- Pd6Cu2Ge (C2/m): DFT-r2SCAN mean atoms-in-molecules (AIM) basin volume for Pd 15.4 Å³, mean atoms-in-molecules (AIM) basin volume for Cu 11.1 Å³, mean atoms-in-molecules (AIM) basin volume for Ge 12.8 Å³
- RhUS3 (Pnma): DFT-r2SCAN number of 4d electrons per rhodium atom in filled states 8.0, Rh 4d-band center vs. EF (occupied states) -3.03 eV, number of 6d electrons per uranium atom in filled states 2.3, number of 5f electrons per uranium atom in filled states 3.0, U 5f-band center vs. EF (occupied states) -1.05 eV, number of 3p electrons per sulfur atom in filled states 4.4